Within r²SCAN+rVV10, Sr3Ag2As4 [C2/m] is found to have a second-order elastic constant C<sub>44</sub> of 18.3 GPa, a second-order elastic constant C<sub>55</sub> of 31.2 GPa, a second-order elastic constant C<sub>66</sub> of 19.7 GPa, a second-order elastic constant C<sub>15</sub> of -1.0 GPa, a second-order elastic constant C<sub>25</sub> of -19.7 GPa and a second-order elastic constant C<sub>35</sub> of -9.7 GPa.